Relaxed structures from a DFT study of S on C's site at the Si core of the 30° Shockley partial in SiC (F-43m)

They can include metastable forms and reference structures, such as a clean host or a free molecule. Learned potentials proposed many of the starting structures, and made any amorphous part.

The defect in the dipole's cell (C287SSi288, charge +3, net moment 1 μB), relaxed in r2SCAN:
576
Lattice="16.4965 -15.1155 0.7512 15.6266 15.1155 -0.6638 0 0 12.3218" pbc="T T T"
C 9.614 7.214 -0.262
Si 20.335 5.356 -0.165
C 20.321 7.228 -0.172
Si 11.412 7.839 -0.183
Si 22.091 7.863 -0.227
C 11.427 9.742 -0.163
C 16.852 2.198 -0.053
Si 13.27 2.822 -0.09
Si 18.608 2.839 -0.077
C 13.223 4.709 -0.141
C 18.571 4.717 -0.122
Si 15.003 5.336 -0.12
C 14.987 7.223 -0.131
Si 16.768 7.851 -0.127
C 16.773 9.737 -0.103
Si 13.233 10.362 -0.103
Si 18.552 10.363 -0.123
C 18.572 12.247 -0.071
Si 11.666 0.296 0.041
Si 16.928 0.316 0.034
C 13.288 12.258 -0.023
Si 15.091 12.899 -0.013
C 9.975 -0.366 0.115
Si 9.988 -2.254 0.228
Si 20.599 -2.186 0.203
C 22.518 -5.339 0.324
Si 8.253 -4.814 0.366
Si 24.305 -4.708 0.404
C 8.274 -2.996 0.36
C 24.323 -2.762 0.357
C 6.463 -5.392 0.453
Si 4.711 -2.236 0.547
Si 26.17 -2.173 0.662
C 4.737 -0.34 0.658
Si 3.053 0.317 0.743
C 31.69 -0.321 0.844
C 26.318 -0.284 0.92
Si 29.949 0.327 0.897
C 3.238 2.209 0.912
Si 5.061 2.814 0.974
Si 26.545 2.917 1.132
C 5.099 4.71 1.059
C 26.548 4.773 1.167
Si 6.904 5.306 1.192
Si 8.709 7.855 1.247
C 7.369 -0.504 1.258
C 8.786 2.14 1.318
C 24.768 2.341 1.264
C 10.527 4.695 1.332
Si 22.992 5.396 1.288
C 22.985 7.255 1.296
Si 24.761 0.537 1.447
Si 10.566 2.8 1.386
Si 21.255 2.868 1.408
C 15.902 4.711 1.428
C 21.233 4.737 1.368
Si 12.315 5.326 1.384
Si 17.673 5.344 1.417
C 12.306 7.222 1.368
C 17.657 7.224 1.408
Si 14.097 7.846 1.408
Si 19.431 7.855 1.379
C 14.108 9.739 1.435
C 19.431 9.732 1.399
Si 15.9 10.367 1.449
C 23.135 -0.297 1.539
C 14.179 2.194 1.473
C 19.512 2.211 1.468
Si 15.945 2.828 1.474
C 15.941 12.258 1.512
Si 17.731 12.894 1.498
C 12.524 -0.327 1.619
C 17.843 -0.315 1.587
Si 9.002 0.263 1.571
Si 14.274 0.31 1.583
Si 19.586 0.333 1.561
C 14.408 -12.898 1.69
Si 16.196 -12.267 1.67
C 16.234 -10.379 1.73
Si 18.021 -9.755 1.742
Si 16.215 -4.719 1.739
C 16.168 -2.833 1.689
Si 12.605 -2.211 1.706
Si 17.926 -2.2 1.688
Si 12.698 -9.727 1.777
C 12.692 -7.853 1.796
C 18.033 -7.863 1.765
Si 14.466 -7.228 1.765
Si 19.817 -7.244 1.803
C 14.445 -5.346 1.752
C 19.811 -5.345 1.783
Si 10.887 -4.733 1.815
Si 21.59 -4.72 1.837
C 10.854 -2.854 1.78
C 21.561 -2.818 1.769
Si 7.361 -2.305 1.84
Si 23.339 -2.172 1.827
C 23.416 -7.891 1.922
Si 9.136 -7.242 1.895
C 9.124 -5.379 1.908
C 25.22 -5.335 1.966
Si 5.577 -4.763 2.008
C 5.591 -2.893 2.037
Si 27.03 -4.737 2.115
Si 5.801 0.27 2.113
C 27.066 -2.833 2.188
Si 28.896 -2.215 2.265
C 2.193 -0.327 2.277
Si 0.453 0.318 2.326
C 29.024 -0.319 2.408
Si 27.309 0.35 2.49
C 5.99 2.151 2.504
C 27.384 2.234 2.641
Si 25.664 5.396 2.729
Si 7.818 2.735 2.781
Si 23.876 2.956 2.824
C 7.814 4.659 2.768
C 23.88 4.795 2.815
Si 9.608 5.308 2.843
C 9.609 7.224 2.81
C 22.156 2.236 2.944
C 13.22 4.705 2.94
Si 20.335 5.362 2.914
C 14.988 7.222 2.95
C 20.322 7.235 2.908
Si 11.406 7.847 2.893
Si 22.093 7.872 2.852
C 11.419 9.752 2.914
C 11.483 2.179 2.967
C 16.852 2.2 3.026
Si 13.264 2.816 2.992
Si 18.606 2.841 3.001
C 18.572 4.72 2.957
Si 15.002 5.334 2.961
Si 16.771 7.851 2.953
C 16.779 9.739 2.977
Si 13.222 10.368 2.974
Si 18.563 10.367 2.957
C 13.261 12.263 3.045
C 18.605 12.257 3.007
C 15.187 -0.321 3.128
C 20.488 -0.306 3.123
Si 11.583 0.298 3.134
Si 16.933 0.317 3.11
Si 22.206 0.362 3.053
Si 15.068 12.898 3.062
C 17.062 -12.903 3.2
Si 13.544 -12.253 3.249
Si 18.862 -12.276 3.212
C 13.507 -2.841 3.244
C 18.848 -2.831 3.249
Si 15.261 -2.205 3.215
C 9.791 -0.346 3.216
C 13.569 -10.372 3.301
C 18.906 -10.384 3.283
Si 20.702 -9.77 3.339
Si 15.352 -9.745 3.279
C 15.355 -7.859 3.301
Si 11.803 -7.231 3.348
Si 17.134 -7.235 3.302
C 11.785 -5.357 3.34
C 17.119 -5.346 3.288
Si 13.549 -4.722 3.293
Si 18.893 -4.722 3.305
Si 9.944 -2.221 3.313
Si 20.611 -2.191 3.262
C 10.032 -7.864 3.408
C 20.721 -7.868 3.356
Si 22.513 -7.252 3.433
C 22.52 -5.334 3.401
C 24.33 -2.762 3.408
C 6.456 -5.374 3.534
Si 8.218 -4.734 3.452
Si 24.313 -4.7 3.471
C 8.18 -2.819 3.452
Si 4.773 -2.244 3.623
Si 26.173 -2.196 3.722
C 4.95 -0.351 3.713
Si 3.153 0.301 3.805
C 31.654 -0.322 3.925
C 26.37 -0.309 4
Si 29.915 0.326 3.979
C 3.263 2.197 3.986
Si 5.076 2.803 4.047
Si 24.751 0.537 4.097
C 5.105 4.705 4.131
Si 26.546 2.916 4.213
C 26.548 4.772 4.248
C 24.776 2.336 4.34
Si 6.907 5.305 4.267
Si 8.708 7.856 4.32
C 8.752 2.122 4.416
C 10.52 4.686 4.41
C 21.23 4.739 4.445
Si 22.989 5.399 4.373
C 12.304 7.221 4.445
C 22.983 7.257 4.374
C 19.505 2.211 4.546
Si 10.553 2.787 4.471
Si 21.248 2.87 4.484
C 15.903 4.711 4.509
Si 12.312 5.323 4.463
Si 17.674 5.343 4.498
C 17.657 7.223 4.489
Si 14.096 7.846 4.485
Si 19.431 7.853 4.461
C 14.107 9.739 4.509
C 19.429 9.729 4.484
Si 15.9 10.367 4.525
C 23.181 -0.27 4.61
Si 14.278 0.308 4.645
Si 19.568 0.333 4.638
C 14.182 2.194 4.552
Si 15.947 2.827 4.554
C 15.941 12.258 4.579
Si 17.732 12.895 4.565
C 12.531 -0.33 4.667
C 17.83 -0.317 4.667
C 14.396 -12.899 4.77
Si 16.188 -12.267 4.75
C 16.23 -10.379 4.81
Si 18.018 -9.753 4.822
C 18.031 -7.861 4.846
Si 14.465 -7.229 4.846
C 14.444 -5.347 4.835
Si 16.213 -4.72 4.82
C 10.855 -2.859 4.835
C 16.162 -2.835 4.769
C 21.561 -2.809 4.84
Si 12.606 -2.214 4.773
Si 17.918 -2.201 4.759
Si 23.34 -2.15 4.837
Si 8.93 0.256 4.823
Si 12.697 -9.727 4.859
C 12.691 -7.853 4.878
Si 19.817 -7.242 4.881
C 19.811 -5.343 4.863
Si 10.888 -4.737 4.882
Si 21.591 -4.715 4.906
C 23.417 -7.891 4.999
Si 9.135 -7.244 4.957
C 9.125 -5.383 4.954
C 25.218 -5.334 5.049
Si 5.575 -4.768 5.101
C 5.579 -2.903 5.15
Si 7.339 -2.298 5.102
Si 27.026 -4.732 5.196
C 27.055 -2.826 5.279
Si 28.886 -2.209 5.342
C 2.204 -0.324 5.318
Si 0.458 0.318 5.377
Si 5.723 0.286 5.366
C 28.991 -0.312 5.501
Si 27.254 0.361 5.592
C 5.957 2.174 5.603
C 7.342 -0.492 5.682
C 27.374 2.238 5.726
C 7.809 4.665 5.848
Si 25.657 5.399 5.81
Si 7.798 2.747 5.871
Si 23.88 2.925 5.903
C 23.88 4.782 5.89
Si 9.608 5.302 5.92
C 9.614 7.215 5.881
Si 22.091 7.863 5.933
C 11.5 2.182 6.045
C 22.148 2.245 6.013
C 13.223 4.709 6.019
C 18.571 4.716 6.039
Si 15.003 5.336 6.041
Si 20.335 5.355 5.997
C 14.987 7.224 6.029
C 20.321 7.228 5.99
Si 11.41 7.844 5.971
Si 16.768 7.85 6.034
C 11.423 9.751 5.992
Si 13.23 10.366 6.049
Si 18.552 10.362 6.038
Si 22.21 0.387 6.091
C 16.851 2.198 6.109
Si 13.271 2.822 6.07
Si 18.607 2.838 6.084
C 16.773 9.736 6.057
C 18.572 12.246 6.088
C 13.281 12.262 6.109
Si 15.086 12.899 6.134
C 15.172 -0.32 6.212
C 20.485 -0.298 6.181
Si 11.667 0.296 6.202
Si 16.925 0.315 6.193
C 17.065 -12.904 6.272
Si 13.536 -12.255 6.331
Si 18.865 -12.278 6.285
C 13.498 -2.837 6.327
C 18.832 -2.834 6.321
Si 15.257 -2.204 6.297
Si 20.573 -2.182 6.306
C 9.975 -0.366 6.276
C 13.567 -10.373 6.382
C 18.907 -10.386 6.357
Si 20.703 -9.777 6.415
Si 15.349 -9.746 6.36
C 15.354 -7.861 6.382
C 20.72 -7.873 6.435
Si 11.798 -7.226 6.429
Si 17.133 -7.237 6.382
C 11.776 -5.351 6.422
C 17.118 -5.348 6.369
Si 13.544 -4.72 6.374
Si 18.89 -4.725 6.382
Si 9.988 -2.254 6.39
C 10.023 -7.851 6.489
Si 22.511 -7.261 6.509
C 22.515 -5.339 6.479
Si 8.253 -4.815 6.527
Si 24.3 -4.705 6.539
C 8.274 -2.996 6.521
C 24.314 -2.762 6.468
C 6.464 -5.393 6.614
Si 4.711 -2.236 6.707
Si 26.161 -2.158 6.805
C 4.737 -0.34 6.817
Si 3.052 0.316 6.902
C 31.683 -0.32 6.995
Si 29.94 0.329 7.043
C 26.299 -0.277 7.101
C 3.237 2.208 7.073
Si 5.06 2.811 7.134
C 5.097 4.707 7.219
Si 26.525 2.914 7.292
C 26.544 4.772 7.327
C 7.369 -0.505 7.419
C 24.75 2.349 7.419
Si 6.903 5.296 7.35
Si 8.718 7.818 7.391
C 8.786 2.14 7.478
Si 10.566 2.799 7.545
C 10.527 4.695 7.489
C 21.235 4.733 7.529
Si 12.315 5.326 7.542
Si 22.992 5.396 7.451
C 12.305 7.223 7.525
C 22.984 7.256 7.456
Si 19.432 7.854 7.541
C 23.064 -0.26 7.634
C 14.18 2.194 7.635
C 19.513 2.208 7.63
Si 15.947 2.827 7.637
Si 21.258 2.86 7.568
C 15.903 4.711 7.589
Si 17.674 5.343 7.58
C 17.657 7.224 7.569
Si 14.097 7.848 7.566
C 14.107 9.743 7.591
C 19.431 9.731 7.56
Si 15.9 10.369 7.607
Si 23.146 -2.069 7.674
C 17.84 -0.318 7.748
Si 9.002 0.263 7.732
Si 14.276 0.309 7.745
Si 19.581 0.331 7.715
Si 24.731 0.538 7.741
C 15.938 12.26 7.666
Si 17.729 12.894 7.655
C 14.402 -12.898 7.846
Si 16.192 -12.269 7.828
Si 17.925 -2.201 7.845
C 12.525 -0.327 7.781
C 16.231 -10.381 7.889
Si 18.018 -9.758 7.902
Si 12.694 -9.728 7.938
C 18.029 -7.866 7.926
Si 14.464 -7.229 7.925
C 19.806 -5.351 7.944
C 14.445 -5.347 7.913
Si 16.214 -4.72 7.9
C 10.855 -2.854 7.941
C 16.168 -2.835 7.85
C 21.503 -2.828 7.905
Si 12.606 -2.211 7.867
C 12.69 -7.854 7.956
Si 19.812 -7.25 7.96
Si 10.887 -4.733 7.976
Si 21.581 -4.734 7.977
Si 7.36 -2.306 8.001
C 23.414 -7.899 8.081
Si 9.136 -7.242 8.057
C 9.125 -5.379 8.07
C 25.231 -5.36 8.115
Si 5.577 -4.763 8.169
C 5.591 -2.894 8.197
Si 27.048 -4.744 8.277
C 27.095 -2.83 8.342
Si 5.8 0.268 8.274
Si 28.939 -2.209 8.404
C 2.191 -0.327 8.434
Si 0.451 0.318 8.482
C 29.041 -0.316 8.564
Si 27.33 0.364 8.635
C 5.989 2.149 8.665
C 27.383 2.241 8.797
Si 7.817 2.731 8.942
C 7.814 4.654 8.929
Si 25.663 5.396 8.892
Si 23.888 2.96 8.989
C 23.879 4.801 8.978
Si 9.61 5.297 9.004
C 9.611 7.214 8.972
Si 22.094 7.871 9.014
C 11.483 2.18 9.128
C 22.165 2.229 9.109
C 13.219 4.705 9.1
C 18.574 4.717 9.119
Si 15.001 5.334 9.121
Si 20.338 5.358 9.077
C 14.987 7.224 9.11
C 20.323 7.232 9.07
Si 11.411 7.838 9.054
Si 16.77 7.852 9.114
C 11.427 9.746 9.075
C 16.778 9.741 9.137
Si 13.233 10.367 9.135
Si 18.562 10.368 9.118
Si 22.201 0.352 9.214
C 16.855 2.199 9.189
Si 13.264 2.816 9.153
Si 18.611 2.838 9.165
C 13.272 12.266 9.206
C 18.603 12.258 9.167
Si 15.08 12.9 9.222
C 15.191 -0.321 9.291
C 20.483 -0.306 9.287
Si 11.583 0.298 9.295
Si 16.938 0.316 9.275
C 17.06 -12.904 9.358
Si 13.542 -12.251 9.407
Si 18.859 -12.28 9.371
C 18.903 -10.388 9.443
Si 15.351 -9.744 9.44
C 17.12 -5.347 9.449
C 13.51 -2.841 9.406
C 18.849 -2.833 9.412
Si 15.265 -2.205 9.378
Si 20.6 -2.181 9.427
C 9.791 -0.346 9.377
C 13.569 -10.37 9.461
Si 20.697 -9.781 9.5
C 15.355 -7.859 9.462
C 20.711 -7.879 9.517
Si 11.803 -7.23 9.509
Si 17.134 -7.236 9.463
C 11.786 -5.357 9.501
Si 13.55 -4.722 9.454
Si 18.893 -4.723 9.467
S 24.35 -2.731 9.541
Si 9.944 -2.221 9.474
C 10.032 -7.863 9.57
Si 22.497 -7.294 9.595
C 22.502 -5.359 9.565
Si 24.314 -4.977 9.648
Si 8.218 -4.734 9.613
C 8.18 -2.819 9.613
C 6.456 -5.375 9.695
Si 4.772 -2.245 9.783
Si 26.493 -2.098 9.937
C 4.948 -0.352 9.874
Si 3.151 0.301 9.965
C 31.664 -0.321 10.086
Si 29.93 0.329 10.14
Si 24.785 0.53 10.125
C 3.261 2.196 10.146
C 26.464 -0.278 10.198
Si 5.075 2.8 10.208
C 5.103 4.702 10.292
Si 26.548 2.917 10.378
C 26.553 4.775 10.41
Si 6.905 5.294 10.431
C 24.79 2.336 10.505
Si 22.991 5.399 10.535
C 22.984 7.257 10.538
Si 8.717 7.815 10.501
C 8.751 2.121 10.578
Si 10.552 2.785 10.634
Si 21.258 2.863 10.649
C 10.519 4.685 10.574
C 21.234 4.734 10.609
Si 12.312 5.32 10.625
C 12.303 7.218 10.608
C 17.657 7.224 10.65
Si 14.096 7.845 10.647
Si 19.431 7.853 10.622
C 19.428 9.729 10.644
C 14.182 2.194 10.712
C 19.513 2.209 10.712
Si 15.948 2.827 10.715
C 15.903 4.711 10.669
Si 17.674 5.343 10.659
C 14.109 9.74 10.673
Si 15.901 10.368 10.687
C 15.941 12.259 10.745
Si 17.733 12.896 10.728
C 12.532 -0.329 10.828
C 17.84 -0.317 10.836
C 23.197 -0.256 10.789
Si 14.279 0.309 10.807
Si 19.58 0.331 10.811
C 14.398 -12.896 10.929
Si 16.19 -12.266 10.91
C 16.169 -2.834 10.933
Si 12.607 -2.213 10.934
Si 17.927 -2.201 10.93
C 16.23 -10.378 10.971
Si 18.018 -9.754 10.984
Si 12.7 -9.725 11.02
C 12.693 -7.851 11.04
C 18.031 -7.861 11.007
Si 14.466 -7.227 11.008
Si 19.815 -7.245 11.046
C 14.446 -5.346 10.996
C 19.813 -5.343 11.025
Si 10.888 -4.736 11.043
Si 16.215 -4.719 10.982
C 10.855 -2.859 10.996
C 21.55 -2.814 11.019
Si 8.929 0.255 10.984
Si 9.136 -7.244 11.118
C 9.126 -5.383 11.115
Si 21.591 -4.725 11.09
C 23.415 -7.901 11.163
C 25.229 -5.363 11.229
Si 23.238 -2.064 11.248
Si 5.574 -4.768 11.262
C 5.578 -2.903 11.31
Si 7.338 -2.298 11.263
Si 27.05 -4.754 11.362
C 27.112 -2.846 11.478
Si 28.943 -2.205 11.532
C 2.205 -0.324 11.481
Si 0.461 0.318 11.542
Si 5.722 0.286 11.527
C 29.028 -0.312 11.676
C 7.341 -0.492 11.843
Si 27.302 0.371 11.76
C 5.957 2.174 11.764
C 27.391 2.245 11.89
Si 7.798 2.747 12.034
C 7.808 4.664 12.012
Si 25.661 5.4 11.97
Si 23.896 2.923 12.052
C 23.886 4.779 12.054
Si 9.608 5.3 12.089
C 11.5 2.182 12.207
C 22.162 2.246 12.189
Si 22.242 0.391 12.293
C 17.065 -12.903 12.433
Si 18.865 -12.278 12.447
C 15.174 -0.319 12.373
C 20.513 -0.3 12.363
Si 13.547 -12.25 12.494
C 13.572 -10.37 12.544
C 18.908 -10.385 12.518
Si 15.353 -9.744 12.522
C 15.357 -7.859 12.543
Si 17.135 -7.235 12.544
C 17.121 -5.346 12.53
Si 13.545 -4.719 12.535
Si 18.894 -4.722 12.549
C 13.499 -2.836 12.487
C 18.847 -2.83 12.494
Si 15.258 -2.203 12.459
Si 20.704 -9.776 12.577
C 20.721 -7.872 12.596
Si 11.799 -7.226 12.59
C 11.777 -5.35 12.583
C 10.024 -7.85 12.65
Si 22.512 -7.261 12.679
